DFT results

FeBeB (Cmcm, no. 63), (111)-oriented surface | DFT-r2SCAN | vacuum work function 5.3 eV
TaMnIr2 (P4/mmm), (101) surface | DFT-r2SCAN | surface energy γ 2.6 J/m^2